Computed values

Task: estimate the LDA result for HfO2:La (Pca2₁, 6.25% cation-site substitution, 1.56% of O sites vacant for charge balance) (Hf30La2O63 SQS supercell, one configuration, matched to the polar phase's (111) plane at -3% biaxial strain, own lowest-energy orientation) (remark: not checked against measurements).
Answer: pseudocubic short-axis length 4.973 angstrom, intermediate pseudo-cubic cell parameter 5.014 angstrom and longest pseudocubic lattice constant 5.148 angstrom